Simulation summary

PBE predicts that InAlAsBi (Pm) has a Bi-site bond length averaged over the 4 nearest neighbours of 2.820 Å.
PBEsol gives BiAl3O6 (Pm) a Bi-site bond length averaged over the 4 nearest neighbours of 2.207 Å.
PBEsol predicts that CuAlBi2P2 (C2) has a Bi-site bond length averaged over the 4 nearest neighbours of 2.758 Å.
PBEsol gives In2Ga2P3Bi (Cm) a Bi-site bond length averaged over the 4 nearest neighbours of 2.741 Å.